Simulation summary

With GGA-PBEsol, we obtain for Mg$_2$PtO$_4$ in Cmmm a hole mass (harmonic mean over directions) of 1.602 m_e, a shear modulus (Hill average) of 68.10 GPa, a Young's modulus (Hill average) of 171.0 GPa, a Poisson's ratio (Hill average) of 0.255 and a longitudinal speed of sound in a polycrystal of 5.604 km/s.
Calculations on YSc2GaN4 in Cm with SOGGA11 yield a hole mass (harmonic mean over directions) of 0.566 m_e.
With AM05, we obtain for In$_2$AlAs$_3$ in Imm2 a hole mass (harmonic mean over directions) of 0.077 m_e.
Calculations on monoclinic WO$_3$ in P2$_1$/c (ε$_{biax}$ = +1.5% in the (010) plane) with HSE (remark: doubtful) yield a hole mass (harmonic mean over directions) of 1.527 m_e.